Simulation summary

1. monoclinic Nb2GaInO8 (P2): DFT (PBEsol) (remark: doubtful: two programs disagree under PBEsol) hole effective mass m_h* harmonically averaged over directions 1.857 mₑ
2. monoclinic Sn5S2Se8 (C2/m), ultrathin sheet, 2 layers: r2SCAN+D3(BJ) hole effective mass m_h* harmonically averaged over directions 0.364 mₑ
3. monoclinic ZnMg3Cd2O6 (Cm): DFT (PBEsol) (remark: doubtful) hole effective mass m_h* harmonically averaged over directions 0.865 mₑ
4. triclinic MnLiNaIBr3 (P1): vdW-DF-C09 hole effective mass m_h* harmonically averaged over directions 2.910 mₑ, maximum site-projected spin moment 4.457 μ_B
5. rhombohedral BeCs4P2 (R-3m): DFT-LDA hole effective mass m_h* harmonically averaged over directions 0.940 mₑ, Voigt–Reuss–Hill shear modulus 7.86 GPa, Hill Young's modulus E_H 20.61 GPa, elastic constant C11 31.09 GPa, elastic constant C12 15.75 GPa, elastic constant C13 7.66 GPa
6. monoclinic Cd2Ge2PAs3 (C2): r2SCAN meta-GGA hole effective mass m_h* harmonically averaged over directions 0.069 mₑ, Voigt–Reuss–Hill shear modulus 32.90 GPa, Hill Young's modulus E_H 84.40 GPa, polycrystalline Poisson's ratio ν (Hill average) 0.283, longitudinal wave speed c_L in a polycrystal 4.530 km s⁻¹, transverse wave speed c_T in a polycrystalline solid 2.494 km s⁻¹
7. monoclinic Al2Ga6P4Sb3As (Cm): HSE06 hybrid DFT hole effective mass m_h* harmonically averaged over directions 0.199 mₑ, alloy formation enthalpy from the Pm parent compounds Ga3AlP2Sb2 and Ga3AlP2As2 6.668 meV atom⁻¹
8. monoclinic Al3Ga2PSb3As (C2): DFT (PBEsol) (remark: doubtful: it relaxed to a cell whose proportions differ from the given one's by over 8%) hole effective mass m_h* harmonically averaged over directions 0.149 mₑ, alloy formation enthalpy from the Imm2 parent compounds Ga2Al3PAs4 and Ga2Al3PSb4 8.793 meV atom⁻¹